First-principles data

| compound | case | method | remark | d(Cl–Hf) [Å] | vertical offset Δz from the highest non-H atom of the pre-adsorption surface [Å] |
|---|---|---|---|---|---|
| amorphous HfO2 with 6.7 F per nm² | Cl atom (bonded to Hf; one of 3 alike) of intact adsorbed HfCl4, coverage 0.84 per nm² | r²SCAN+rVV10 | one small patch, and a learned potential made the glass; the surface is metastable, as it has a lower form; a bond of the surface opens | 2.32 | 2.3 |
| bare β-Si3N4(10-10) | Cl atom (bonded to Hf; one of 2 alike) of intact adsorbed HfCl4, coverage 0.76 per nm² | r²SCAN+rVV10 | partly dissociated, with a bond stretched by over 18%; at best metastable, as a reacted form is lower | 2.31 | 2.7 |